Computed values

Formula & Symmetry & System & Method & Result \\
\hline
Al2CuB6 & C2/m, No. 12 & biaxial ε_∥ = -1.2%, (001) plane & PBEsol & distance from aluminum to the furthest atom in its first coordination sphere 2.439 angstrom; ε_zz (z normal to the (001) plane) 1.345 % \\
Ni4SiGe3 & Pm, No. 6 & biaxial ε_∥ = -2.25%, (010) plane & PBEsol & lattice constant a 5.161 angstrom; b 3.507 angstrom; c 5.567 angstrom; density 7.923 g/cm³; mean nearest-neighbour (NN) spacing 2.299 angstrom; shortest bond length from Si to its first coordination sphere 2.251 angstrom \\
Si7C & P-43m & -4.5% biaxial strain in the (001) plane & LDA & density of electronic states g(E) within roughly 0.2 eV on either side of the Fermi level 0.174 states/eV per atom; E_strain 46.29 meV atom⁻¹; mean in-plane normal stress in the tension-positive convention -9.593 GPa \\
AgCo & Cmmm, No. 65 & - & PBE & atomic volume 15 Å³/atom \\
Zn3Cd2S3Se2 & R3m, No. 160 & - & PET-MAD-S 1.6 (machine-learned potential) & formation enthalpy -0.9 eV per atom \\
HfGeO4 (hafnium germanate) & Cmmm, No. 65 & - & GW (G0W0@PBE) & calculated minimum direct energy gap 3.368 eV \\
BiTaC2 & P3m1 & - & r²SCAN & density of electronic states g(E) within roughly 0.4 eV on either side of the Fermi level 0.301 states/eV per atom \\
Re2YSiC & Cmcm, No. 63 & biaxial ε_∥ = +2%, (001) plane & PET-OMat-S (machine-learned potential) & E_strain 11.79 meV atom⁻¹; mean in-plane normal stress in the tension-positive convention 5.671 GPa \\